{"formula": "CH2CHCH adsorbed on Rh(211)", "xc": "rev-vdW-DF2", "shortest bond from adsorbate C to surface Rh [Å]": 2.02, "C-H bond length within the adsorbate [Å]": 1.10, "longest C-C bond length within the adsorbate [Å]": 1.45}